First-principles data

| crystal | symmetry | case | method | remark | result |
|---|---|---|---|---|---|
| a-Ga-Zn-O (cation ratio Ga:Zn = 2:1) | - | O atom (bonded to 3 Ga; 4.00 Å from the defect) at interstitial H (charge -1; as a hydroxyl; nearest metals Ga at 2.4 Å, Ga at 2.4 Å, Ga at 2.7 Å, Zn at 2.8 Å and Ga at 3.1 Å) | HSE06 on r2SCAN geometries | such values missed their lab check; a learned potential made the glass; metals trap two of the electrons; includes a lasting rearrangement of the glass | ¹⁷O quadrupolar coupling constant C_Q 6.02 MHz |
| Ru2Al3 | I4/mmm | vacancy-assisted Si migration, begun from Si on an Ru site and an Ru vacancy, lowest pair configuration with Si relocated to an Al site | r2SCAN meta-GGA | - | q_Bader(Si) at the transition state 0.50 e; m_Si at the TS 0 μ_B; saddle-point relaxation volume 6.1 Å3; shortest Si–Ru separation in the transition-state geometry 2.32 Å; shortest Si–Al separation in the transition-state geometry 2.58 Å |
| layered hexagonal phase of ZnS with a magnesium cation fraction of 4.17%, constrained to stay flat | - | zero external stress, random alloy modelled by one Zn46Mg2S48 SQS | r2SCAN+rVV10 | not checked against measurements | energy relative to the wurtzite phase 336.6 meV per formula unit |
| monoclinic HfO2 | P21/c | Lu on Hf's site next to Nb on Hf's site, charge +1, spin 1/2, about C1 symmetry, nucleus: Hf with 7 O at 2.03 to 2.29 Å, 2.14 Å from the atom with the most spin | DD-PBE0 on HSE06 geometries | the isotropic part lacks core polarization | isotropic hyperfine coupling constant of ¹⁷⁷Hf -17.7 MHz; ¹⁷⁷Hf anisotropic hyperfine parameter b (A∥ = a + 2b) -0.77 MHz |